First-principles data

Calculations on the 99Ru Mössbauer parameters of Sc6RuIn5 (Cmmm) with r2SCAN yield an isomer shift against Ru metal (Ru) of -0.16 mm/s, a quadrupole coupling (Ru) of 0.29 mm/s, a field gradient Vzz (Ru) of 3.78 ×10²¹ V/m² and a field gradient's asymmetry (Ru) of 0.49.
Calculations on the 99Ru Mössbauer parameters of Sc5RuAl2 (Pbam) with r2SCAN yield an isomer shift against Ru metal (Ru) of 0.17 mm/s, a quadrupole coupling (Ru) of -0.71 mm/s, a field gradient Vzz (Ru) of -9.20 ×10²¹ V/m² and a field gradient's asymmetry (Ru) of 0.77.
With r2SCAN, we obtain for the 99Ru Mössbauer parameters of Sc3RuRh2Si3 (Amm2) an isomer shift against Ru metal (Ru) of -0.25 mm/s, a quadrupole coupling (Ru) of 0.63 mm/s, a field gradient Vzz (Ru) of 8.19 ×10²¹ V/m² and a field gradient's asymmetry (Ru) of 0.14.
Calculations on the 99Ru Mössbauer parameters of SrRuIrSi2 (I-4m2) with r2SCAN yield an isomer shift against Ru metal (Ru) of -0.38 mm/s, a quadrupole coupling (Ru) of 0.25 mm/s, a field gradient Vzz (Ru) of 3.24 ×10²¹ V/m² and a field gradient's asymmetry (Ru) of 0.00.
With r2SCAN, we obtain for the 99Ru Mössbauer parameters of Hf3Ru4P4 (Immm) an isomer shift against Ru metal (Ru) of -0.42 mm/s, a quadrupole coupling (Ru) of 0.07 mm/s, a field gradient Vzz (Ru) of 0.87 ×10²¹ V/m² and a field gradient's asymmetry (Ru) of 0.66.
With r2SCAN, we obtain for the 99Ru Mössbauer parameters of LaRuAl3 (P63/mmc) an isomer shift against Ru metal (Ru) of -0.24 mm/s, a quadrupole coupling (Ru) of -0.23 mm/s, a field gradient Vzz (Ru) of -2.93 ×10²¹ V/m² and a field gradient's asymmetry (Ru) of 0.00.
Calculations on the 99Ru Mössbauer parameters of La6Ru2Sn (C2/m) with r2SCAN yield an isomer shift against Ru metal (Ru) of 0.03 mm/s, a quadrupole coupling (Ru) of 0.88 mm/s, a field gradient Vzz (Ru) of 11.4 ×10²¹ V/m² and a field gradient's asymmetry (Ru) of 0.33.
Calculations on the 99Ru Mössbauer parameters of FrRuCl6 (R-3m) with r2SCAN+rVV10 yield an isomer shift against Ru metal (Ru) of -0.14 mm/s, a quadrupole coupling (Ru) of -0.02 mm/s, a field gradient Vzz (Ru) of -0.32 ×10²¹ V/m² and a field gradient's asymmetry (Ru) of 0.30.